Task: estimate the r2SCAN molecular dynamics result for one impact of a neutral 25 eV Ar atom on β-Si₃N₄(0001) surface with 6.0 NH₂/nm² and 6.0 NH/nm² (incident along the normal, aimed at a point 0.1 Å from the highest Si atom, on a line that passes 0.52 Å from H 0.9 Å above the top and 0.98 Å from N at the top, slab at 0 K, depths below the host's highest atom, negative above it) (remark: one trajectory, not a mean).
Answer: kinetic energy of the slab (at 1.2 fs) 0.00 eV, kinetic energy of the slab (at 7.1 fs) 0.00 eV, kinetic energy of the slab (at 13 fs) 0.03 eV, kinetic energy of the slab (at 19 fs) 0.97 eV, kinetic energy of the slab (at 25.7 fs) 4.83 eV and kinetic energy of the slab (at 34 fs) 8.32 eV

Task: estimate the r2SCAN molecular dynamics result for one impact of a neutral 25 eV Ne atom on F-terminated Si(100)-(2×1) (one F per dimer atom) (incident along the normal, on a line that passes 1.31 Å from Si 2.5 Å below the top and 0.63 Å from Si 3.9 Å below the top, slab at 0 K, depths below the host's highest atom, negative above it) (remark: one trajectory, not a mean).
Answer: kinetic energy of the slab (at 532.7 fs) 3.75 eV